| crystal | symmetry | system | functional | ionization potential (IP) [eV] |
|---|---|---|---|---|
| PbSnSe2 | P4/nmm | (101) surface, 8.0 Å film | hybrid DFT (HSE06) | 4.63 |